Simulation summary

alpha-osmium tetraphosphide, neutral lithium interstitial defect (Li(i)), 30-atom cell, P-rich by TM (remark: doubtful: it includes the strain energy of another functional's geometry) => energy of formation 0.97 eV
Sc3MnS6 in R3, substitutional titanium impurity at the scandium site (TiSc) (site 1 of 3), 1 in 9 by hybrid DFT (HSE06) => average DOS within approximately ±0.4 eV of the Fermi level 0.203 states/eV per atom, spin polarisation in the vicinity of the Fermi level 97.94 %, total spin magnetic moment of the cell 13 μB, maximum local spin moment 4.460 μB
YZr4N4 in I4/m by hybrid DFT (HSE06) (remark: doubtful: it includes the strain energy of another functional's geometry) => heat of formation -1.66 eV atom⁻¹
wurtzite beryllium monoxide in P63mc by hybrid DFT (HSE06) => optical absorption threshold at 10 per micron 9.719 eV, reflectance R at λ = 589 nm 6.020 %, real refractive index (589 nm) 1.650, Im(ñ) at 589 nm 0.000, real refractive index (193 nm) 1.748, Im(ñ) at 193 nm 0.000; vs experimental value: refractive index 1.72 (hexagonal, at 589 nm)
HfTi2C3 (110) in I4/mmm, 13.3 Å film by DFT (r2SCAN) => electron work function 4.29 eV
ScCoP (010) in Pnma, 7.4 Å film by DFT (r2SCAN) => nearest-neighbor distance averaged over all atoms 2.321 Å, film thickness (nucleus to nucleus) 5.850 Å, closest atom–atom distance 2.131 Å
In2Ga2S3Se in Cm, two-dimensional (2D) nanosheet, 1 layer by DFT (LDA) (remark: doubtful) => electron affinity χ 4.33 eV
Sr2MgS3 (10-10) in P-3m1, 7.0 Å film by hybrid DFT (HSE06) => calculated bandgap 3.03 eV
MnB2TiO6 in R-3, neutral Li interstitial, 40-atom cell by hybrid DFT (HSE06) (remark: doubtful: the run may have ended in a false, metastable or unconverged electronic or spin state) => calculated E_gap (HOMO-LUMO) 0.089 eV
BaSr2O3 (100) in Immm, 7.4 Å film by r2SCAN+D4 => ionization potential 3.06 eV
TiCoSi4 in R-3m by DFT-PBEsol => heat of formation -0.49 eV atom⁻¹
CaAu10Ag2 in P-1, substitutional lithium impurity at the silver site (LiAg), 1 in 4 by GAM (remark: doubtful: it includes the strain energy of another functional's geometry) => energy of substitution -0.51 eV
beta-indium(II) selenide in P63/mmc by rev-vdW-DF2 => length of lattice vector a 4.049 Å, c 17.01 Å; vs experimental value: a = 4.005, c = 16.64 Å
Ir2As2TeSe in P21 by DFT-PBEsol => average electron effective mass 0.67 m0
ScTiCo4Ga6 in Amm2 by vdW-DF-cx => heat of formation -0.37 eV atom⁻¹
RhCo3 in P63/mmc, neutral hydrogen interstitial defect (H(i)), 24-atom cell, Co-rich by PET-OMat-S (machine-learned potential) => energy of formation 0.02 eV
TiWO3 (100) in C2/m, 10.4 Å film by PBEsol+DMFT => maximum long-time d-shell magnetic moment in the paramagnetic phase 0.408 μB, largest instantaneous d-shell magnetic moment 1.419 μB, QP mass enhancement 1.333
SrCaPb4Sn2Te8 in I4/mmm by DFT-PBEsol => harmonic mean of the directional hole effective masses 0.129 m0, mixing enthalpy with respect to P4/mmm SrPb2SnTe4 and P4/mmm CaPb2SnTe4 0.683 meV/atom
ScAg3As2O8 in C2/m, substitutional nitrogen impurity at the oxygen site (NO) (site 1 of 3), 1 in 16 by MN15 (remark: doubtful: the step to a band edge, which was taken from another method's bands, may not hold here) => calculated maximum bandgap in the neighbourhood of the Fermi energy 4.164 eV, calculated E_gap (HOMO-LUMO) 4.164 eV
Pt2Si (diplatinum silicide) in P31m by r2SCAN+SOC => average DOS within approximately ±0.4 eV of the Fermi level 0.187 states/eV per atom
Ti2NiPd3Si2Ge2 in C2 by DFT (r2SCAN) => heat of formation -0.47 eV atom⁻¹
Hf3Zr5N8 in P3m1 by PET-MAD-S 1.6 (machine-learned potential) => heat of formation -1.96 eV atom⁻¹
Ca5SbP2 in Fmmm, Te substituting for P, 1 in 8 by DFT (LDA) => average DOS within approximately ±0.4 eV of the Fermi level 0.303 states/eV per atom
Mg2SiO4 (dimagnesium silicate) in Fddd, (001) facet, 10.8 Å film by DFT (r2SCAN) => surface energy per unit area 1.27 J/m²